Calculated properties

Q: What does PBEsol ΔSCF on r2SCAN+rVV10 geometries give for a Cl atom (bonded to In) of intact adsorbed InCl3 on Ir(111), with a quarter layer of O in fcc hollows (2×2) (coverage 0.98 per nm²) (remark: not checked against measurements; partly dissociated, with a bond stretched by over 18%)?
A: The Cl 2p3/2 BE shift (after adding the work function of the surface without adsorbates, reference: Cl attached to In in InCl3 vapor) is -2.42 eV.

Q: What does r2SCAN ΔSCF on r2SCAN+rVV10 geometries give for a Cl atom (bonded to Mo; Cl-Mo 2.32 Å) of intact adsorbed MoO2Cl2 on GaN(10-10), with one NH2 on each top Ga and one H on each top N (coverage 1.01 per nm²) (remark: not checked against measurements)?
A: The Cl 2p3/2 core-electron binding energy shift (ΔCEBE) relative to Cl bound to Mo in an isolated MoO2Cl2 molecule is -3.93 eV, the initial-state contribution to the Cl 2p3/2 core-level shift relative to Cl bonded to Mo in gas-phase MoO2Cl2 is -2.62 eV and the final-state effect on the Cl 2p3/2 core-electron binding energy shift from Cl bonded to Mo in gaseous MoO2Cl2 is -1.31 eV.

Task: estimate the r2SCAN ΔSCF on r2SCAN+rVV10 geometries result for a Cl atom (bonded to C; one of 2 alike) of intact adsorbed CCl4 on bare Cu(111) slab (adsorbate coverage of 1.14 per nm²) (remark: not checked against measurements; at best metastable, as a reacted form is lower; a charge-transfer final state, so the main line may lie higher).
Answer: Cl 2p3/2 BE shift (after adding the work function of the surface without adsorbates, reference: Cl attached to C in CCl4 vapor) -1.97 eV and electronic relaxation part of the work-function-corrected chlorine 2p3/2 XPS shift vs. Cl attached to C in CCl4 vapour (Φ of the adsorbate-free surface added) -2.98 eV

Task: estimate the PBEsol ΔSCF on r2SCAN+rVV10 geometries result for a Cl atom (bonded to Ta; Cl-Ta 2.25 Å; one of 2 alike) of intact adsorbed TaCl5 on bare Si(100), with buckled dimers (p(2×2)) (coverage 0.85 per nm²) (remark: not checked against measurements; partly dissociated, with a bond stretched by over 18%; at best metastable, as a reacted form is lower; less sure, as electrons probably drifted into a level that the hole pulls down).
Answer: Cl 2p3/2 chemical shift referenced to gas-phase TaCl5, mean of 5 Cl bonded to Ta -1.41 eV

Task: estimate the PBEsol ΔSCF on r2SCAN+rVV10 geometries result for a Cl atom (bonded to Zr, and to 2 Hf of the surface) of intact adsorbed ZrCl4 on amorphous HfO2 with 6.7 F per nm² (coverage 0.84 per nm²) (remark: not checked against measurements; one small patch, and a learned potential made the glass; the surface is metastable, as it has a lower form; a bond of the surface opens).
Answer: Cl 2p3/2 core-electron binding energy shift (ΔCEBE) relative to Cl bound to Zr in an isolated ZrCl4 molecule -1.03 eV